HSE06@PBE predicts that tantalum pentoxide (Cmmm, orthorhombic) has a theoretical electronic band gap of 3.96 eV. Experimentally, Ta2O5 (phase not stated) has a band gap of 4.2 eV (300 K). GFN1-xTB (tight binding) predicts that the indium gallium aluminum arsenide InGaAlAs3 (P3m1, trigonal) has a Voigt–Reuss–Hill shear modulus of 17.64 GPa, a VRH Young's modulus of 48.24 GPa, an elastic stiffness coefficient c11 of 92.27 GPa, an elastic stiffness coefficient c12 of 45.80 GPa, an elastic stiffness coefficient c13 of 42.62 GPa and an elastic stiffness coefficient c33 of 96.85 GPa. RPBE predicts that the hafnium zirconium niobium oxide HfZrNb2O8 (Pm, monoclinic) (remark: doubtful) has a density of states within about 0.4 eV of the Fermi energy of 0.451 states/eV per atom. PBEsol predicts that chromium(III) fluoride (R-3c, rhombohedral) has a cell parameter a of 4.934 Å, a c of 13.20 Å, a mass density of 3.901 g/cm³, an average nearest-neighbour interatomic distance of 1.906 Å, a smallest first-neighbour distance of fluorine of 1.906 Å and a longest F bond length in the first coordination shell of 1.906 Å. Experimentally, it has a = 4.98, c = 13.22 Å (trigonal) and a density of 3.8 g/cm³ (288 to 298 K). PBEsol gives Mg2CoAg intermetallic (P4/mmm, tetragonal) an average vF of 4.189 10⁵ m/s. LDA gives Li2CuO2 (C2/c) (-1.5% uniaxial strain along [100]) a longest Cu bond length in the first coordination shell of 1.814 Å. PET-MAD-S 1.6+D3(BJ) (machine-learned potential) gives Al4Te2SeS (P3m1) (on the lattice of Ga4Te2SeS) a Voigt–Reuss–Hill shear modulus of 20.40 GPa, a VRH Young's modulus of 50.96 GPa, an elastic stiffness coefficient c11 of 88.25 GPa, an elastic stiffness coefficient c12 of 24.32 GPa, an elastic stiffness coefficient c13 of 14.40 GPa and an elastic stiffness coefficient c33 of 43.15 GPa. PBE+D3(BJ) gives ordered AlAs0.4Sb0.6 (I-4m2, tetragonal) (under biaxial strain of +1.5% in the (001) plane) a theoretical electronic band gap of 0.86 eV. HSE06@PBE gives rhombohedral lithium niobate (R3c, rhombohedral) (+3% biaxial strain in (0001), no Poisson relaxation) a theoretical min. direct gap of 5.348 eV. In the lab, unstrained LiNbO3 (R3c) shows a smallest direct gap of 4.0 eV (single crystal, 298 K, direct transition). PBEsol+D3(BJ) predicts that In3GaSe2S2 (P3m1) (-3% biaxial strain in the (0001) plane) has an effective mass of electrons of 0.13 m0. vdW-DF-cx predicts that the zinc tin oxide ZnSnO2 (P4mm, tetragonal) has a volume of 16.1 Å³/atom. PET-OMat-S (machine-learned potential) predicts that the magnesium cobalt oxide MgCoO2 (R-3m, rhombohedral) (remark: without LO-TO splitting) has a top zone-centre optical mode of 542 cm^-1.